Computed values

compound, space group, method, result
Mg5SSeTe3, R3m, HSE06, softest optical mode frequency at q = 0 (negative if unstable) 29.42 cm⁻¹
Cu₂ZnSiO₄, C2/m, PBEsol, "softest optical mode frequency at q = 0 (negative if unstable) 116.6 cm⁻¹; direction-averaged lattice contribution to the thermal conductivity at 300 K 14.07 W m-1 K-1; κl,avg (300 K, no isotope scattering) 14.36 W m-1 K-1"